DFT results

[PBEsol] InGaZnO4 (amorphous, surface OH: 6.9 nm⁻²), band of the antisymmetric N-C stretch of CH2 bonded to C and N (mixed with the rock of CH3 bonded to C; one mode per cell) at the reacting site before the step O-SiH2(NEt2)* + H2O → O-SiH2(OH)* + HNEt2 (earlier: SiH2(NEt2)2 binds at O-H and loses NEt2 as HNEt2), cell area 1.2 nm² (remark: such values missed their lab check in r2SCAN+rVV10; one small patch, and a learned potential made the glass): harm. freq. = 1165 cm-1